Simulation summary

[HSE] wurtzite AlN [P63mc], Ru on Al's site, charge +2, spin 1/2, about Cs symmetry, nucleus: Al with 4 N at 1.87 to 1.96 Å, 3.2 Å from the atom with the most spin (remark: the isotropic part lacks core polarization): isotropic ²⁷Al HFCC = 4.82 MHz, axial part b of the aluminum-27 hyperfine interaction (A∥ = A_iso + 2b) = 2.46 MHz